crystal  space group  system  functional  result
CdNiF$_4$  Cmmm  (010) surface plane, 10.4 Å slab  LDA+U  magnetic moment 0.33 μ_B/atom
Mg$_4$Ag$_3$Ge  R$\bar{3}$m  (11$\bar{2}$0) surface plane, 11.6 Å slab  r2SCAN  density of states within about 0.2 eV of the Fermi energy 0.337 states/eV per atom